bare W(110) surface, band of the C-C stretch of CH bonded to two C and W (mixed with the bend of CH bonded to two C and W; the higher in wavenumber of 2 such; 2 modes per cell) at the reacting site after the step RuCp2 → Ru(C5H5)* + C5H5*, 1.1 nm² cell
functional: rev-vdW-DF2
remark: the product may have lower forms
mean length of the bonds involved in the stretch: 1.479 angstrom